{"formula": "Sc6Ru4CuAu", "sg": "I4/mmm", "xc": "r2SCAN", "density of states within about 0.4 eV of the Fermi energy [states/eV per atom]": 0.463, "alloy formation enthalpy from the P4/mmm parent compounds Sc3Ru2Au and Sc3Ru2Cu [meV atom⁻¹]": -3.471}
{"formula": "Ti2Fe2IrRhAl2", "sg": "P-4m2", "case": "neutral Ti-on-Rh antisite, 32-atom cell", "xc": "CAM-B3LYP", "remark": "doubtful", "calculated width of the largest electronic gap close to E_F [eV]": 2.300, "calculated ε(lowest unoccupied) − ε(highest occupied) [eV]": 2.300}
{"formula": "Hf4B3C", "sg": "Pm-3m", "xc": "v2-sregTM", "density of states within about 0.4 eV of the Fermi energy [states/eV per atom]": 0.454}
{"formula": "Tl2MnSnCl6", "sg": "R-3", "case": "In substituting for Mn, 1 in 4", "xc": "HSE06", "remark": "not the ground state; doubtful: the k-mesh, or the interpolation on it, may be too coarse", "calculated width of the largest electronic gap close to E_F [eV]": 0.594}
{"formula": "Pd4Zr3Sb4", "sg": "I-42m", "case": "neutral Zr-on-Sb antisite (Zr_Sb) (site 1 of 2), 33-atom supercell, elemental reference states", "xc": "HSE06", "remark": "doubtful: it includes the strain energy of another functional's geometry", "formation energy [eV]": 4.0}
{"formula": "Ni2Pt2Fe", "sg": "R3m", "xc": "PET-OMat-S (machine-learned potential)", "E_f [eV atom⁻¹]": -0.1}
{"formula": "Cs3Li2Br5", "sg": "Cm", "case": "S substituting for Br (3-fold site), 1 in 15", "xc": "r2SCAN+D4", "energy of substitution [eV]": 2.7}
{"formula": "GaIn5P4As2", "sg": "P-4m2", "xc": "AK13", "calculated width of the largest electronic gap close to E_F [eV]": 1.265, "calculated ε(lowest unoccupied) − ε(highest occupied) [eV]": 1.265}